Task: estimate the PET-MAD-S 1.6 (machine-learned potential) result for LaB2C2 in P4/mbm.
Answer: elastic constant C44 68.54 GPa, νH 0.217, longitudinal sound velocity vl (polycrystalline) 7.053 km/s, transverse sound velocity vt of the polycrystalline aggregate 4.240 km/s and Debye temperature derived from elastic moduli 616.5 K

Q: What does PBE+U give for LuBiV2O8 in I-4?
A: The mh* (harmonic average over directions) is 1.391 m_0 and the mixing energy relative to LuVO4 and BiVO4 in the I41/a structure is 8.914 meV atom⁻¹.